According to r2SCAN+rVV10, the (10-11) surface of Rb4CdBr6 (R-3c) (ending in half a plane of Cd over Br, from the bulk band edges) has an ionization energy of 7.11 eV.

At the HSE06 hybrid DFT level, a (110)-oriented surface of trirutile-type NiTa₂O₆ (terminated by 2 O over O, from the bulk band edges) shows an EA of 4.32 eV.